Computed values

compound	symmetry	theory	plasma energy ħω_p [eV]	√⟨v_F²⟩ [×10⁵ m/s]	product of resistivity and mean free path [×10⁻¹⁶ Ω m²]	lowest Drude plasma frequency [eV]	ωp,max [eV]	resistivity–mean free path product along the best axis [×10⁻¹⁶ Ω m²]
TlU2Se6	Immm	r2SCAN+rVV10	3.55	10.7	42.7	0.05	6.15	14.3
Ba5PbI4	I4/m	r2SCAN+rVV10	2.77	5.38	35.6	2.57	3.12	28.7
Mg8Cu2Al4Si7	No. 6	r²SCAN	3.21	5.58	29.7	1.62	4.92	14.4
HfZr3	No. 44	r²SCAN	3.96	4.48	15.0	3.93	4.00	13.2
Mg2PdGa	P21/m	r²SCAN	5.74	8.73	13.8	4.88	6.90	9.73
Zr5Si2Se2	Cmce	r²SCAN	1.62	2.25	47.2	1.47	1.80	40.3
NiIr4	No. 166	r²SCAN	8.05	5.85	4.86	7.08	8.49	4.47
Zr2IrGa2	P4/mnc	r²SCAN	1.46	2.95	77.9	1.32	1.71	65.1